{"compound": "downeyite (selenium dioxide)", "method": "r2SCAN+rVV10", "E_form [eV per atom]": -0.8, "experimental value": "formation enthalpy = -230.1 kJ/mol (298 K)"}
{"compound": "TiCuSn", "space_group": "P63mc", "method": "r2SCAN meta-GGA", "E_form [eV per atom]": -0.2}